First-principles data

formula; system; functional; remark; segregation energy of In from the film's middle, negative if favorable [eV per In]
unsupported ultrathin film of alpha-phase Al2O3 (corundum, R-3c) consisting of 7 cation layers parallel to (0001); p(2×2), bare surfaces, 1 In_Al per 78 Å² cell in the first subsurface cation layer, hkl on a = 4.8, b = 4.8, c = 13.0 Å; r2SCAN+rVV10; this method missed its lab check; -0.183